When CuAg2Al6 (space group Immm) is calculated with r2SCAN meta-GGA, the plasma frequency is 6.79 eV, the rms Fermi velocity is 10.6 ×10⁵ m/s, the resistivity times mean free path is 12.1 ×10⁻¹⁶ Ω m², the lowest plasma frequency is 5.93 eV, the highest plasma frequency is 7.42 eV and the resistivity times mean free path along best axis is 10.0 ×10⁻¹⁶ Ω m².
We ran r2SCAN meta-GGA on Cu2PtGa (space group Pmmn) and found that its permittivity at 633 nm (ε1) is -9.4 and its permittivity at 633 nm (ε2) is 13.
We ran r2SCAN meta-GGA on Au3Zn2In2 (space group C2/m) and found that its states at the Fermi level per eV per atom of its element (Au 5d) is 0.074, its states at the Fermi level per eV per atom of its element (Zn 3d) is 0.006, its states at the Fermi level per eV per atom of its element (In 5s) is 0.13 and its states at the Fermi level per eV per atom of its element (In 5p) is 0.36.
We ran r2SCAN+U on FeInF5 (space group Immm) and found that its electron density of states mass is 0.51 m_e, its effective density of conduction states at 300 K is 9.2e+18 per cm³, its distance to the next conduction band of its spin is 1.35 eV, its hole density of states mass is 39 m_e, its effective density of valence states at 300 K is 6.1e+21 per cm³ and its distance to the next valence band of its spin is 1.48 eV.